Simulation summary

Q: What does r2SCAN+rVV10 give for a freestanding HfO2 membrane with (110) faces and 8 cation layers, derived from the monoclinic P21/c polymorph (with 1 × (3 O → 2 N) substitution on each surface per 38 Å² cell) (remark: not checked against measurements)?
A: The mean cation Bader charge in cation layer 1 (counted from the surface, mean of both faces) is 2.45 e, the mean cation Bader charge in cation layer 2 (counted from the surface, mean of both faces) is 2.57 e, the mean cation Bader charge in cation layer 3 (counted from the surface, mean of both faces) is 2.64 e and the mean cation Bader charge in cation layer 4 (counted from the surface, mean of both faces) is 2.65 e.